[DFT-PBE] IrPt [Pm-3m], on the lattice of CoPt: computed electronic band gap = 0.0 eV
[DFT-PBE] WRhCd2 [Fm-3m], on the lattice of MnRhCd2: ⟨dNN⟩ = 2.816 Å, average W-site bond length (8 nearest neighbors) = 2.816 Å
[GLLB-SC] GeHf2N4 [Pm]: me* = 0.43 m_e
[MEAM (force field)] Fe4Co3Ni [P4/mmm]: shear modulus (VRH average) = 69.93 GPa, Young's modulus E in the Hill approximation = 188.3 GPa, single-crystal elastic constant C11 = 235.0 GPa, single-crystal elastic constant C12 = 189.6 GPa, single-crystal elastic constant C13 = 191.2 GPa, single-crystal elastic constant C33 = 229.1 GPa
[PBE+U] Rb2Pd3MnO6 [R-3m]: formation enthalpy = -1.4 eV/atom
[DFT-PBEsol] YVAs2 [P4/mmm], +3% biaxial strain in the (001) plane: lattice constant a = 3.978 Å, unit cell dimension c = 5.399 Å, crystallographic density Dx = 5.629 g/cm3, ⟨dNN⟩ = 2.700 Å, shortest bond length from Y to its first coordination sphere = 2.700 Å, largest Y–ligand distance in the first coordination shell = 2.813 Å
[DFT-r2SCAN] PdNiSn2 [Pmc21]: average volume per atom = 18 A^3/atom
[MACE-MPA-0 (machine-learned potential)] TaNbCN [Cm], -3.6% uniaxial strain along [010]: average volume per atom = 11 A^3/atom
[SevenNet-l3i5 (machine-learned potential)] La2MnSiO6 [P-1] (remark: not the ground state): shear modulus (VRH average) = 44.48 GPa, Young's modulus E in the Hill approximation = 122.0 GPa, ν (Hill average) = 0.371, isotropic aggregate VP = 5.866 km/s, isotropic aggregate VS = 2.653 km/s, Debye temperature (elastic) = 389.0 K
[DFT-PBEsol] LaZrFe4Si4 [C2/m] (remark: doubtful: it includes the strain energy of another functional's geometry): formation enthalpy = -0.7 eV/atom
[DFT-PBEsol] CuPt-ordered InP0.5As0.5, +2% biaxial strain in the (0001) plane, other dimensions held: ⟨dNN⟩ = 2.595 Å, shortest bond length from In to its first coordination sphere = 2.565 Å, largest In–ligand distance in the first coordination shell = 2.650 Å
[PBE+D3(BJ)] 2H-lead diiodide [P-3m1], -1.5% biaxial strain in the (0001) plane: lattice constant a = 4.490 Å, unit cell dimension c = 7.076 Å, crystallographic density Dx = 6.195 g/cm3, ⟨dNN⟩ = 3.230 Å, shortest bond length from Pb to its first coordination sphere = 3.230 Å, largest Pb–ligand distance in the first coordination shell = 3.230 Å; vs measured: unstrained PbI2 (P-3m1): a = 4.54 Å; unstrained PbI2 (hexagonal, layered, P-3m1): density = 6.2 g/cm³